First-principles data

According to PBEsol, Ca-substituted polar orthorhombic HfO₂ with Ca on 3.12% of cation sites, having compensating vacancies on 1.56% and uncompensated vacancies on 3.12% of its O sites (unstressed, one Hf₃₁CaO₆₁ SQS, uniform polarization inversion, SA-type oxygen displacement across the cation planes, Pbcm structure on the path) (remark: the same calculation in r2SCAN+rVV10 missed its lab check; real films switch at far lower fields) has an intrinsic coercive field from the path's steepest slope (forward) of 18.5 MV/cm and an intrinsic coercive field from the path's steepest slope (backward) of 17.5 MV/cm.
At the LDA level, Pca2₁ HfO₂ with 12.5% Sc on cation sites, compensated by vacancies on 3.12% of O sites ((001) film with ε_xx = ε_yy = 0% in the film plane, one Hf₂₈Sc₄O₆₂ SQS supercell, all polar units switched together via the tetragonal phase) (remark: the same calculation in r2SCAN+rVV10 missed its lab check; the tetragonal structure is distorted; real films switch at far lower fields) shows an intrinsic coercive field from the path's steepest slope (forward) of 13.2 MV/cm and an intrinsic coercive field from the path's steepest slope (backward) of 10.7 MV/cm.